Q: What does r2SCAN on HSE06 geometries give for $\mathrm{Cl_{O}}$ in monoclinic zirconium oxide (P2$_1$/c, no. 14) (charge +2, spin 1/2, on the O site with 3 Zr at a mean 2.09 Å, about C1 symmetry, nucleus: Zr with 6 O at 2.02 to 2.33 Å and 1 Cl at 2.45 Å, 2.33 Å from the atom with the most spin) (remark: this charge is never the stable one; the sign means little, as η is near 1)?
A: The C$_Q$(⁹¹Zr) is 29.2 MHz.